Computed values

V15Ru (Pm-3m), neutral vanadium vacancy defect (Va_V) (site 3 of 4), 32-atom cell, Ru-rich
functional: vdW-DF2
remark: doubtful: it includes the strain energy of another functional's geometry
defect formation energy: 1.85 eV

ilmenite-type NiTiO3, As-for-Ni substitution (As_Ni), 1 in 8
functional: r2SCAN
remark: not the ground state
lattice constant a: 5.058 Å
lattice constant c: 13.88 Å
mean distance from the doped site to its 6 nearest neighbours: 2.126 Å
change in volume per atom: 2.500 %

MgLa2Y (P4mm), (110) surface, 5.2 Å film
functional: HISS
density of states within about 0.2 eV of the Fermi level: 1.192 states/eV per atom

Ga4Al2PBi5 (R3)
functional: r2SCAN
energy of formation: -0.04 eV per atom

MgNb2S4 (Pnnm)
functional: r2SCAN
theoretical smallest direct gap: 1.129 eV

MoPt2Si2Ge, (010)-oriented film, about 9 Å thick (on the ordered crystal's own axes), with Ni for the outermost Si
functional: HSE06
theoretical band gap: 0.00 eV

HfO2(010) slab (C2/m), 11.8 Å film
functional: LDA
remark: doubtful: it includes the strain energy of another functional's geometry
surface energy: 1.84 J/m²

Zr4CuGa (P4/mcc), (101) surface, 8.1 Å film
functional: HSEsol
density of states within about 0.2 eV of the Fermi level: 0.705 states/eV per atom